Calculated properties

| Compound | System | Theory | Remark | Result |
|---|---|---|---|---|
| β-Si3N4(0001) with 6.0 NH2 and 6.0 NH per nm² | reaction N-AlMe(OiPr)* + NH3 → N-Al(NH2)(OiPr)* + CH4 (co-reactant's ligand exchange; following N-H* + AlMe2(OiPr) → N-AlMe(OiPr)* + CH4; the grafted Al is bonded to one N and two NH2 of the surface), 1.50 nm² cell | rev-vdW-DF2//r2SCAN+rVV10 | r2SCAN+rVV10 missed its lab check on barriers; a lower path may exist | activation barrier relative to the adsorbed state 1.11 eV; apparent barrier referenced to separated reactants 0.76 eV; E<sub>a</sub>,rev (from an intermediate) 1.85 eV; overall reaction barrier, maximum energy rise from any state to a subsequent state, including product desorption 1.11 eV |
| ReO(NH<sub>2</sub>) → ReO + NH<sub>2</sub> (gas phase) | - | r2SCAN-D4//ωB97X-D3(BJ) | not checked against measurements; a ground state's spin is unsure; lacks the spin-orbit correction | BDE(0 K) 4.31 eV |